## Ca$_{2}$FeTeO$_{6}$ (P$\bar{1}$, #2)
r2SCAN+U results
theoretical least direct gap: 1.83 eV
theoretical band gap with spin-orbit coupling: 1.80 eV

## PbCr$_{4}$S$_{8}$ (C2/m, #12)
r²SCAN results
sizes of spin moments (with spin-orbit coupling, Cr): 2.58 μB
sizes of spin moments (with spin-orbit coupling, S): 0.16 μB
net spin moment (with spin-orbit coupling): 10.00 μB per formula unit